Within r2SCAN, As on the S site in KInS (potassium indium sulfide) (No. 63) (substituted fraction x = 1/12) is found to have a computed energy separation between the highest filled and lowest empty states of 0.000 eV.

Within r2SCAN, intermetallic CaAuBi₂ (No. 139) is found to have a computed E_gap of 0.00 eV.

SrCuAlN (strontium copper aluminum nitride) (No. 129) was studied in PBEsol, where its mean density of states in a window of roughly ±0.4 eV centred on EF equals 0.267 states/eV per atom.

Within HSE06, intermetallic ZrTa₅Ru₆ (No. 10) is found to have a computed E_gap of 0.00 eV.

Pb₂CN₂Br₂ (No. 12) was studied in PET-OMAD-S (machine-learned potential), where its shear modulus (VRH average) equals 13.54 GPa, its Young's modulus (Voigt–Reuss–Hill average) equals 35.76 GPa, its ω_max(Γ) of the simulation cell equals 1924 cm-1, its νH equals 0.321, its longitudinal wave velocity of the polycrystalline aggregate equals 2.826 km/s and its polycrystalline shear wave velocity equals 1.452 km/s.

Ge substituting for Ga in a sheet of GaSF (1 in 12) was studied in PET-OMat-S (machine-learned potential), where its substitution energy equals 1.78 eV.

Within r2SCAN, AuSnAs (gold tin arsenide) (No. 1) is found to have a unit-cell edge length a of 5.102 Å, a cell parameter along the b axis of 5.102 Å and a unit-cell parameter c of 6.645 Å.

Within r2SCAN, the (11-20) surface of BaSbAsO6 (P312) (5.1 Å film) is found to have a valence band maximum below the vacuum level of 7.39 eV.